Simulation summary

compound & symmetry & case & functional & remark & result & experiment \\
\hline
W2MoSi4Ge2 & C2 & Si-site As (next to 2 Ge, 3 Mo, 3 Si and 2 W), 1/12 substitution & PBE & - & lattice parameter a 4.698 angstrom; cell length b 8.191 angstrom; c 6.730 angstrom; avg. dopant–NN distance (10 neighbors) 2.720 angstrom; change in cell volume per atom 1.237 % & - \\
Sr3Ca2O5 & C2/m & - & LDA & - & hole effective mass (harmonic mean over directions) 0.808 m₀ & - \\
InGaP2 & Pmn21 & (100) surface, 4.0 Å film & CHGNet 0.3.0 (machine-learned potential) & - & γ_surf 0.28 J/m² & - \\
4H-SnS2 & - & ultrathin sheet, layer count 4 & PBE+D3(BJ) & - & mean NN distance 2.582 angstrom; thickness d from the bottommost to the topmost atom 20.50 angstrom; average interlayer distance d 5.846 angstrom & - \\
HfSi2 & Fddd & (100) surface, 6.3 Å slab & PBEsol & - & mean NN distance 2.551 angstrom; film thickness t from the outermost nuclear positions 4.903 angstrom; shortest interatomic distance d_min 2.489 angstrom & - \\
InAlNSb & R3m & (11-20) surface, 5.8 Å slab & LDA & - & workfunction 4.85 eV & - \\
ScAlN2 & R3m & neutral N monovacancy (next to 1 Al and 3 Sc), 28-atom supercell & LDA & - & mean radial shift ⟨Δr⟩ of the defect's first neighbours (negative if inward) -0.018 angstrom; max. displacement of host atoms 0.057 angstrom & - \\
PrYH6 & P4/mmm & - & PBEsol & doubtful & mean density of states in a window of roughly ±0.4 eV centred on EF 0.629 states/eV per atom; electron spin polarization in an energy window around EF 96.33 % & - \\
Si5C3 & P-43m & Si-site In (next to 4 Si), 1/20 substitution & PBEsol & - & energy of substitution 3.89 eV & - \\
Sb2Se3 & Pnma & - & r2SCAN+D3(BJ) & - & computed band gap 1.02 eV & band gap 1.2 eV (300 K) \\
W2Mo2S5Se3 & Cm & ultrathin sheet, layer count 2 & HSE06@PBE & doubtful & electron affinity χ 3.29 eV & - \\
Zr2TiN3 & P-3m1 & (10-10) surface, 5.5 Å slab & PBEsol & - & γ_surf 2.87 J/m² & - \\
spinel MgIn2O4 & - & neutral H interstitial, 28-atom supercell & PBE & doubtful & total magnetization of the cell 0.095 μ_B; maximum site-projected spin moment 0.010 μ_B & - \\
SnSiO4 & Cmmm & (010) surface, 6.4 Å film & PET-OMAD-S+D3(BJ) (machine-learned potential) & - & γ_surf 1.44 J/m² & - \\
Fe2PtPd & P4/mmm & (110) surface, 7.7 Å slab & PBE & - & net magnetization 1.72 μB per atom & - \\
HfWO4 & Cmmm & (010) surface, 13.9 Å slab & PET-OMAD-S (machine-learned potential) & - & γ_surf 1.03 J/m² & - \\